DFT results

At the DFT (r2SCAN) level, a neutral Fe vacancy (site 5 of 6) in iron zinc germanide Fe₁₄ZnGe in Cmmm (simulation box of 32 atoms) shows a density of states within about 0.4 eV of the Fermi level of 0.639 states/eV per atom, a spin polarisation near the Fermi level of -49.97 %, a net spin moment of the cell of 71.24 μB and a largest spin moment on one atom of 2.927 μB.

At the hybrid DFT (HSE06) level, ScRuGa₃ intermetallic in Pm3̄m shows a density of states within about 0.4 eV of the Fermi level of 0.275 states/eV per atom.

According to WC, A15 Ta₃Au has a density of states within about 0.4 eV of the Fermi level of 1.109 states/eV per atom.

According to DFT (PBEsol), Zr substituting for Ti (site 1 of 2) in Ti4MoC5 in R-3m (25% Zr) has a density of states within about 0.4 eV of the Fermi level of 0.282 states/eV per atom.

According to r2SCAN+rVV10, Cu substituting for Cr in Mo₇Cr intermetallic in R3̄m (1 out of 4) has a density of states within about 0.4 eV of the Fermi level of 0.630 states/eV per atom.

At the hybrid DFT (HSE06) level, Y8As3Te4S in R-3m shows a density of states within about 0.4 eV of the Fermi level of 0.310 states/eV per atom, a shear modulus (Hill average) of 46.69 GPa, a Young's modulus (Hill average) of 115.6 GPa, an elastic constant C11 of 134.2 GPa, an elastic constant C12 of 35.19 GPa and an elastic constant C13 of 50.94 GPa.

At the DFT (PBEsol) level, Hf5ZrRuS in P1 shows a density of states within about 0.4 eV of the Fermi level of 0.674 states/eV per atom and an energy of mixing from Zr6RuS and Hf6RuS in the P-1 structure of 5.907 meV/atom.

According to DFT (PBEsol), a neutral C vacancy (site 1 of 2) in Zr₆C₃O₂ in C2/m (simulation box of 33 atoms) has a density of states within about 0.4 eV of the Fermi level of 0.369 states/eV per atom.